{"formula": "4H-SiC", "sg": "P6_3mc", "case": "nearest-neighbor As_{Si}–O_{C} pair, 4H, q = +1, Cs symmetry", "xc": "PBEsol at r2SCAN's lattice", "mean distance from O to 3 Si neighbours (for the defect's O) [Å]": 1.817}